Calculated properties

r²SCAN+rVV10 run on TlInSe in P31m, #157 finished: modulus of rigidity = 12 GPa, E = 30 GPa
r²SCAN+rVV10 run on Li5Ga4 in P-3m1, #164 finished: modulus of rigidity = 44 GPa, E = 101 GPa